Simulation summary

GGA-PBEsol gives geikielite (MgTiO$_{3}$) (-2% biaxial strain parallel to (0001)) a computed VBM–CBM gap of 3.55 eV. When unstrained MgTiO3 (geikielite, R-3) is measured, the band gap is 3.7 eV. GGA-PBEsol predicts that α-Sn$_{2}$P$_{2}$O$_{7}$ (+1.5% biaxial strain parallel to (001)) has a maximum distance from Sn to its first-shell neighbors of 2.243 Å and a lattice strain perpendicular to the (001) planes of -0.330 %. PBE0@PBE predicts that a sheet of MgPbO2 (+1.5% biaxial strain in its plane) has a computed VBM–CBM gap of 4.44 eV. HSE06@PBE gives CdZn$_{5}$S$_{5}$Se [P3m1] ((11$\bar{2}$0) biaxial strain, ε$_{∥}$ = +2%, ε$_{⊥}$ = 0) a computed VBM–CBM gap of 1.98 eV.